Simulation summary

- tungstenite (tungsten(IV) sulfide) (space group #194), scheme: MBD-FI, parts: layers: HSE06+TS (on r²SCAN+rVV10's structures) HSE06+TS exfoliation energy 34.6 meV Å⁻²
- CsYSn4S10 (space group #2), scheme: MBD-FI, parts: layers: HSE06+TS (on r²SCAN+rVV10's structures, with its gain from restacking) HSE06+TS exfoliation energy 20.4 meV Å⁻²